Simulation summary

Within r2SCAN+rVV10, Hg2Zn3(CN)4Cl2 in Cm is found to have a calculated density of 3.26 g/cm³, an energy above the lowest-energy combination of other phases of 393 meV per atom and an E_coh per atom of 3.93 eV/atom.

Na2HgSn in Cmcm was studied in r2SCAN+rVV10, where its calculated density equals 5.48 g/cm³, its energy above the lowest-energy combination of other phases equals 36 meV per atom, its E_coh per atom equals 1.87 eV/atom and its N(EF) equals 0.16 per eV per atom.